Calculated properties

- Ta-W-Nb compound TaW6Nb (P4/mmm): hybrid DFT (HSE06) incompressibility 297 GPa
- V-Re compound V4Re3 (R-3m): MACE-MPA-0 (machine-learned potential) incompressibility 334 GPa